Computed values

ZrN (No. 164), C dopant on a N site, on 1 of 18 sublattice sites / PBEsol / density of states within about 0.4 eV of the Fermi energy 0.332 states/eV per atom
InGaAlN₃ (100) (No. 4), film 14.7 angstroms in thickness / PBE+D3 / conduction band minimum below the vacuum level 4.0 eV